DFT results

DFT-LDA predicts that Ti2Co3Al in P4/mmm has an average DOS within approximately ±0.4 eV of the Fermi level of 1.014 states/eV per atom, a spin polarization near the Fermi level of 6.05 % and a maximum atom-resolved spin moment of 0.485 μ_B.
vdW-DF2 predicts that Co substituting for Ni in Ni2Si3 in P63/mmc (1 in 12) has an average DOS within approximately ±0.4 eV of the Fermi level of 0.288 states/eV per atom.